| formula | space group | case | observed | functional | remark | result |
|---|---|---|---|---|---|---|
| epsilon-iron sesquioxide | - | (010) surface, top layer O, then a half-occupied layer of O and Fe, from the bulk band edges | Fe2O3 (α, R-3c): electron affinity = 4.5 eV | HSE06 | - | CBM depth below vacuum 4.58 eV |
| Si₂BAs | I-42d | (001) surface, top layer 2 Si, then BAs, from the bulk band edges | - | r2SCAN | - | CBM depth below vacuum 4.79 eV |
| cinnabar-type mercury(II) selenide | - | Seᵢ | - | r2SCAN+rVV10 with HSE06 band edges | - | zero-phonon line energy E_ZPL for capture of an electron by the defect with charge +1 1.03 eV; lattice relaxation energy for electron capture by the +1 charge state 0.26 eV; mean phonon energy ħω for electron capture at q = +1 18 meV; lower-bound Huang-Rhys factor for capture of an electron by the defect with charge +1 14.3; classical activation energy for non-radiative electron capture by a centre of charge +1 0.58 eV; PL peak position for radiative electron capture by the +1 charge state 0.77 eV |
| barium hexafluorostannate (BaSnF₆) | R-3 | K_Ba | - | HSE06 | further charges may be stable | E(-/0) - E_VBM 0.83 eV; E_CBM - E(-/0) 7.02 eV |
| TaVO₄ | P2₁/c | (10-1) surface, top layer 2 O, then TaV, from the bulk band edges | - | HSE06 | - | IP 7.41 eV |
| Ca₆RuO₈ | Fm-3m | (210) surface, top layer O, then Ca₂RuO₂ and, on the other side, top layer O, then Ca₄O₂ | - | r2SCAN | - | γ_avg 1.27 J m-2; isotropic part of the mean tensile surface stress 0.2 N/m |
| Sc₁₁Nb₃O₂₄ | P1 | Hᵢ, under the most favorable growth conditions for the defect | - | r2SCAN with HSE06 band edges | - | defect formation energy with EF halfway between the VBM and CBM 0.32 eV |
| PuSbI6 | C2 | - | - | r2SCAN+rVV10 | - | volume 43.1 Å³/atom |
| TmPt₂Si₂ | I4/mmm | (001) surface, top layer Tm, then Si | - | r2SCAN | - | WF 2.78 eV |
| perovskite calcium zirconium sulfide | Pnma | F_S, 4c position, (x, y, z) = (0.46, 0.25, 0.63) | - | HSE06 | - | E(0/+) - E_VBM 2.03 eV; E_CBM - E(0/+) 0.00 eV |
| CaNi₄O₈ | R-3m | - | - | r2SCAN+U | - | heat of formation -1.27 eV per atom |
| LaTiNbIr2 | I-4m2 | (101) surface, ending in Ti over Ir | - | r2SCAN | - | WF 3.45 eV |